DFT results

HSE06 run on arsenic vacancy with 2 added hydrogen atoms near the interface of Al2O3 on As-terminated GaAs(001), d = 0.7 Å into GaAs, interface 1: upper As-term. GaAs(001)/Al2O3 (remark: one site in one model; includes a wider rearrangement of the stack; the defect moves or rebonds away from this site; not checked against measurements) finished: binding energy (positive if bound) relative to 2 separate atoms of interstitial H 7.3 Å into the GaAs (Fermi level at mid-gap of GaAs) = 3.76 eV, binding energy (positive if bound) relative to 2 separate atoms of interstitial H 7.3 Å into the GaAs (Fermi level at the CBM of GaAs) = 3.35 eV